Computed values

CaTiO(PO4) in C2/c, No. 15 by HSE06 => calculated least direct gap 2.98 eV
TaMnIrAl in F-43m, No. 216 by r2SCAN => calculated least direct gap 0.67 eV, calculated band gap with spin-orbit coupling 0.27 eV
BaSr2BiN in P4/mmm by HSE06 => calculated least direct gap 0.44 eV, calculated band gap with spin-orbit coupling 0.27 eV, calculated least direct gap with spin-orbit coupling 0.27 eV
KCuTeS3 in Cmcm by HSE06 => calculated least direct gap 0.53 eV, calculated band gap with spin-orbit coupling 0.35 eV, calculated least direct gap with spin-orbit coupling 0.48 eV